Calculations on CeRhGe (cerium rhodium germanide) in Pnma with r2SCAN meta-GGA yield a maximum local moment m_max of 0.79 μB, a saturation magnetisation μ_0M_s of 0.00 T, a magnitude of the spin polarisation of the Fermi-level density of states of 0.00 % and an energy by which FM order is favored over the best competing order of -9 meV per magnetic atom. With r²SCAN+rVV10, we obtain for RhIr5 intermetallic in P4/mmm a compression modulus of 375 GPa.